According to r2SCAN, ordered Mg$_{0.5}$Cd$_{0.5}$S in R3m has a ∂E$_g$/∂p of 49.4 meV/GPa, a computed band-gap deformation potential dE_g/d ln V of -2.96 eV, a computed volume deformation potential of the minimum direct band gap of -2.96 eV and a modulus of hydrostatic compression of 59.8 GPa.
At the r2SCAN level, Nb$_2$BaO$_6$ in P$\bar{3}$1m shows a ∂E$_g$/∂p of 5.2 meV/GPa, a computed band-gap deformation potential dE_g/d ln V of -0.41 eV, a computed volume deformation potential of the minimum direct band gap of -0.38 eV and a modulus of hydrostatic compression of 80.3 GPa.
At the r²SCAN+rVV10 level, In$_4$S$_3$ in Pnnm shows a ∂E$_g$/∂p of -67.9 meV/GPa, a computed band-gap deformation potential dE_g/d ln V of 2.38 eV, a computed volume deformation potential of the minimum direct band gap of 1.63 eV and a modulus of hydrostatic compression of 35.0 GPa.
At the r²SCAN+U level, Cr$_3$MgO$_9$ in Cc shows a ∂E$_g$/∂p of -7.2 meV/GPa, a computed band-gap deformation potential dE_g/d ln V of 0.16 eV, a computed volume deformation potential of the minimum direct band gap of 0.17 eV, a d ln μ/d ln V of the magnetic moment μ of -0.17 and a modulus of hydrostatic compression of 22.8 GPa.